Calculated properties

r2SCAN+rVV10 on rescaled r2SCAN geometries run on Ru2Al3 (I4/mmm), bound Cl–vacancy pair, with the vacancy on the Ru site, (remark: not checked against measurements) finished: common logarithm of the vacancy content per matrix atom that puts half of the Cl in Cl–vacancy complexes at 100 °C = -43.1, common logarithm of the vacancy content per matrix atom that puts half of the Cl in Cl–vacancy complexes at 400 °C = -24.1, common logarithm of the vacancy content per matrix atom that puts half of the Cl in Cl–vacancy complexes at 800 °C = -15.4
HSE06 on r2SCAN+rVV10 geometries run on polar Pca2₁ phase of ZrO2 with 6.25 cat.% Si, (111) film at +1% biaxial strain, one quasi-random Zr30Si2O64 cell, uniform polarization reversal through the tetragonal structure (remark: not checked against measurements; the polar phase is strongly distorted) finished: energy barrier for polarization reversal = 32.9 meV per formula unit
LAK on r2SCAN geometries run on amorphous In-Ga mixed oxide with a molar In-to-Ga ratio of 1:1, O atom (neighbours Ga at 1.88 Å (which has 4 O), Ga at 1.90 Å (4 O), In at 2.09 Å (5 O); 2.52 Å from the defect) at interstitial H (charge -1; as H on metal; nearest metals Ga at 1.6 Å, In at 1.9 Å, Ga at 2.7 Å, In at 2.9 Å and Ga at 3.0 Å) (remark: such values missed their lab check; a learned potential made the glass; usually not the lowest form at this charge) finished: ¹⁷O C_Q = 5.51 MHz, asymmetry ηQ of the quadrupole coupling tensor = 0.18
HSE06 hybrid DFT run on O vacancy decorated with 2 H atoms near the amorphous Al2O3/amorphous InGaZn4O7 interface, 0.2 Å into the amorphous InGaZn4O7 from interface 2 (remark: one site in one model; a lower structure may be missing; includes a wider rearrangement of the stack; not checked against measurements) finished: total detachment energy of 2 H to free atoms at unchanged charge state +2 = 5.84 eV
dielectric-dependent range-separated hybrid r2SCAN run on free-standing 2H-MoSe2 monolayer containing Ta_Mo beside V_Se (remark: a charge is only barely stable) finished: favoured charge state q for EF in the middle of the gap = -1 e, largest stable q (signed) = 1 e, minimum stable defect charge q_min = -1 e
r2SCAN+rVV10 run on initially bare anatase TiO2(101), after replacing 5.2 O per nm² by 2 F each, reaction O(surface) + F2(g) → 2 F(surface) + 1/2 O2(g), 1.16 nm² cell (remark: not checked against measurements) finished: mean energy of reaction for building up this coverage from zero = -4.67 eV
r2SCAN on r2SCAN+rVV10 geometries run on amorphous InGaZnO4 with 6.9 OH per nm², N atom (in a molecule with no bond to the surface; bonded to 2 C and Si; accepting an H bond from O) of intact adsorbed SiMe3(NMe2), coverage 0.86 per nm² (remark: one small patch, and a learned potential made the glass; the surface is metastable, as it has a lower form) finished: ground-state Bader charge of N = -1.50 e, Bader charge on N in the core-hole state, including the charge of the hole = -1.32 e, increase in the adsorbate's Bader electron population with the core hole (an overestimate of the charge transfer) = 0.12
rev-vdW-DF2 run on elementary step *RhCl(PF3)2 + *Al(CH3)2 → *Al(CH3)2Cl + *Rh(PF3)2 on the Rh(111) surface (remark: this method puts whole depositions too far uphill) finished: ΔrE for separately adsorbed species = 0.22 eV